Simulation summary

Formula & Space group & System & Theory & Remark & Overall reaction energy per atom removed [eV] \\
\hline
bulk Al2O3 & R-3c & etch reaction 1/2 Al2O3(s) + 3 Hhfac(g) → Al(hfac)3(g) + 1.5 H2O(g) & ωB97M-V//r2SCAN+rVV10 & only r2SCAN+rVV10 has a lab check's verdict & -0.62 \\
alpha-AlF3 (01-12) slab with one surplus AlF3 formula unit on the surface & - & reaction Al* + 3 F* + 2 Zn(C2H5)2(g) → AlF(C2H5)2(g) + 2 ZnF(C2H5)(g) at the added Al atom (originally bonded to 5 F), 1.92 nm² surface cell & RPBE//r2SCAN+rVV10 & r2SCAN+rVV10 missed its lab check on which materials etch & 3.05 \\